Calculated properties

formula; system; method; remark; result
amorphous HfO2 surface with an OH density of 6.7 nm⁻²; "reaction O-[C5H13O2Si]* + Hf(NMe2)4 → O-Hf(NMe2)3* + [C5H13O2Si]NMe2* (Hf(NMe2)4 = tetrakis(dimethylamido)hafnium) at a full inhibitor layer of trimethoxy(propyl)silane (bound by Si(nPr)(OMe)3 + H* → SiC5H13O2* + CH4O; 2.5 per nm²), less one molecule per cell,, 1.19 nm² supercell"; optB88-vdW//r2SCAN+rVV10; "not checked against measurements; from a constrained structure, not a true saddle; one patch of a glass that a learned potential made; the true top may be higher"; "ΔETS (vs. separated reactants) 0.33 eV; activation energy from the adsorbed state 1.53 eV"
amorphous SiO2 surface with an OH density of 4.1 nm⁻²; "reaction Ru(tmm)(CO)3 → Ru(tmm)(CO)2* + CO (Ru(tmm)(CO)3 = tricarbonyl(trimethylenemethane)ruthenium) at a full inhibitor layer of benzotriazole (bound by benzotriazole + OH* → C6H4N3* + H2O; 2.1 per nm²), less one molecule per cell,, 1.45 nm² supercell"; r2SCAN+rVV10; "not checked against measurements; a lower path may exist; from a constrained structure, not a true saddle; one patch of a glass that a learned potential made; the reference layer relaxed to a lower form; the slab has a lower form"; "ΔETS (vs. separated reactants) 1.45 eV; activation energy from the adsorbed state 2.19 eV; transition-state destabilization by the inhibitor (positive if raised), inhibited minus uninhibited surface at their respective best sites 0.42 eV"
NH-terminated TiN(111) (a full NH monolayer on the sites of the next N layer); reaction N-H* + MoO2Cl2 → N-MoOCl2(OH)*, 0.93 nm² supercell; optB88-vdW//r2SCAN+rVV10; r2SCAN+rVV10 missed its lab check on barriers; ΔETS (vs. separated reactants) -0.26 eV
amorphous Al2O3 surface with an OH density of 7.2 nm⁻²; reaction O-H* + MoO2Br2 → O-MoOBr2(OH)*, 1.11 nm² supercell; ωB97M-V//r2SCAN+rVV10; "r2SCAN+rVV10 missed its lab check on barriers; one patch of a glass that a learned potential made; the slab has a lower form"; ΔETS (vs. separated reactants) -0.59 eV
hydroxylated monoclinic ZrO2(-111) facet bearing 4.5 bridging OH groups per square nanometer; "reaction [C2H3O2]* + MoCl5 → Cl* + [C2H3O2]MoCl4* at a full inhibitor layer of acetic acid (bound by AcOH + OH* → C2H3O2* + H2O; 4.5 per nm²), less one molecule per cell,, 1.33 nm² supercell"; r2SCAN+rVV10; "not checked against measurements; from a constrained structure, not a true saddle; the true top may be higher"; ΔETS (vs. separated reactants) -1.00 eV
clean Ru(0001) surface; "reaction Ru(tmm)(CO)3 → C7H5O3Ru* + H* (by C-H scission; Ru(tmm)(CO)3 = tricarbonyl(trimethylenemethane)ruthenium), 1.01 nm² supercell"; r2SCAN+rVV10; this method missed its lab check on barriers; ΔETS (vs. separated reactants) -3.63 eV
a-Si3N4 slab terminated by NH2 (4.3 nm⁻²) and NH (4.3 nm⁻²); "reaction Mo(CO)6 → MoC6O6(NH2)* (in which the surface's Si-N bond parts, with what it took from the surface in brackets) at a full inhibitor layer of HCOOH (bound by HCOOH + NH2* → CHO2* + NH3; 4.3 per nm²), less one molecule per cell,, 1.16 nm² supercell"; ωB97M-V//r2SCAN+rVV10; "not checked against measurements; an unconfirmed saddle; its edge-sharing tetrahedra may be unusually reactive; one patch of a glass that a learned potential made; the slab has a lower form"; "ΔETS (vs. separated reactants) 0.88 eV; activation energy from the adsorbed state 1.60 eV; transition-state destabilization by the inhibitor (positive if raised), inhibited minus uninhibited surface at their respective best sites -0.28 eV"
clean W(110) surface; "reaction MoO2Cl2 → MoO2Cl* + Cl* at a full inhibitor layer of butanal (bound by butanal → C4H7O* + ½ H2; 4.0 per nm²), 1.48 nm² supercell"; optB88-vdW//r2SCAN+rVV10; not checked against measurements; "ΔETS (vs. separated reactants) -0.36 eV; activation energy from the adsorbed state 1.00 eV; reaction energy with the products still adsorbed, referenced to the separated reactants -1.05 eV"
organosilicate glass (SiCOH) with CH2 as a quarter of its bridges (modelled as Si32C16O48H32); reaction Si-O + HBr → Si-Br + H-O of one molecule with one Si-O bond, at one 1.63 Å bond picked for a low transition state, with the attacked Si bonded to 3 O and 1 C, and the leaving O to 2 Si at an angle of 130° to the bond; PBE0-D3(BJ) on r2SCAN+rVV10 geometries; "barely checked against measurements; the glass is a bond-switching model; probably about 0.2 eV too low, to judge by coupled cluster on molecules; the attacked bond doesn't fully break"; "ΔE‡ (relative to the separated gas molecule and glass) 0.79 eV; activation energy relative to the molecule's lowest-energy state next to the bond 1.08 eV"
amorphous Si36N22C28H54 (SiCN:H, [H] = 39 at.%); reaction Si-C + H2S → Si-SH + H-C of one molecule with one Si-C bond, site selected as typical, Si–C distance 1.9 Å, first shell of 1 N and 3 C for the attacked Si, 1 H and 3 Si for the leaving C, Si–C–neighbor angles 104°, 110°, 121°; rev-vdW-DF2 on r2SCAN+rVV10 geometries; "barely checked against measurements; the glass is a bond-switching model; probably about 0.2 eV too low, to judge by coupled cluster on molecules"; "ΔE‡ (relative to the separated gas molecule and glass) 2.78 eV; activation energy relative to the molecule's lowest-energy state next to the bond 1.90 eV"
bare Mo(110); "reaction [C5H7O2]* + Ru(tmm)(CO)3 → [C5H7O2]Ru(tmm)(CO)2* + CO (Ru(tmm)(CO)3 = tricarbonyl(trimethylenemethane)ruthenium) at a full inhibitor layer of acetylacetone (enol) (bound by Hacac → C5H7O2* + ½ H2; 3.3 per nm²), 1.54 nm² cell"; rev-vdW-DF2//r2SCAN+rVV10; "not checked against measurements; a higher saddle may lie on the way; an unconfirmed saddle"; "ΔETS (vs. separated reactants) 2.58 eV; activation energy from the adsorbed state 3.02 eV"
amorphous Al2SiO5; reaction Si-O + HF → Si-F + H-O of one molecule with one Si-O bond, lowest found in a search over such bonds; r2SCAN+rVV10; "barely checked against measurements; a learned potential made the glass; probably about 0.2 eV too low, to judge by coupled cluster on molecules; the search is unsure in glasses with a metal; the molecule may have easier ways to react; the attacked bond doesn't fully break"; ΔE‡ (relative to the separated gas molecule and glass) -0.28 eV
phosphosilicate glass with one P to eight Si (modelled as Si32P4O74); reaction Si-O + HCl → Si-Cl + H-O of one molecule with one Si-O bond, at one 1.63 Å bond picked for a low transition state, with the attacked Si bonded to 4 O, and the leaving O to 2 Si at an angle of 137° to the bond; r2SCAN on r2SCAN+rVV10 geometries; "barely checked against measurements; the glass is a bond-switching model; probably about 0.2 eV too low, to judge by coupled cluster on molecules; the highest of 2 saddles"; "ΔE‡ (relative to the separated gas molecule and glass) 0.96 eV; activation energy relative to the molecule's lowest-energy state next to the bond 1.13 eV"
clean Cu(111) surface; "reaction [C6H5S]* + Hf(NMe2)4 → NMe2* + [C6H5S]Hf(NMe2)3 (Hf(NMe2)4 = tetrakis(dimethylamido)hafnium) at a full inhibitor layer of benzenethiol (bound by PhSH → C6H5S* + ½ H2; 5.4 per nm²), less one molecule per cell,, 1.48 nm² supercell"; optB88-vdW//r2SCAN+rVV10; "not checked against measurements; a higher saddle may lie on the way; an inhibitor lifts off the surface, over an unknown barrier; from a constrained structure, not a true saddle"; "ΔETS (vs. separated reactants) 1.13 eV; activation energy from the adsorbed state 1.96 eV"
amorphous InGaZnO4; reaction Ga-O + H2 → Ga-H + H-O of one molecule with one Ga-O bond, at one 1.86 Å bond picked as typical, with the attacked Ga bonded to 4 O, and the leaving O to 2 Ga, 1 Zn and 1 In at angles of 83°, 98° and 116° to the bond; PBE0-D3(BJ) on r2SCAN+rVV10 geometries; "barely checked against measurements; a learned potential made the glass; other bonds change too; probably about 0.2 eV too low, to judge by coupled cluster on molecules; the search is unsure in glasses with a metal; reducing the cations instead may be far more favourable; the attacked bond doesn't fully break"; "ΔE‡ (relative to the separated gas molecule and glass) 2.16 eV; activation energy relative to the molecule's lowest-energy state next to the bond 1.29 eV"
model of the native oxide film on cobalt, wurtzite CoO(0001) with bridging OH at a surface density of 5.7 nm⁻²; "reaction O-H* + Ru(EtCp)2 → O-Ru(EtCp)* + EtCpH (Ru(EtCp)2 = bis(ethylcyclopentadienyl)ruthenium) at a full inhibitor layer of acetylacetone (enol) (bound by Hacac + OH* → C5H7O2* + H2O; 2.8 per nm²), 1.40 nm² supercell"; rev-vdW-DF2//r2SCAN+rVV10; "not checked against measurements; a higher saddle may lie on the way; an unconfirmed saddle; other bonds change too; this method nearly closes the oxide's gap"; "ΔETS (vs. separated reactants) 3.30 eV; activation energy from the adsorbed state 3.99 eV; transition-state destabilization by the inhibitor (positive if raised), inhibited minus uninhibited surface at their respective best sites 2.27 eV"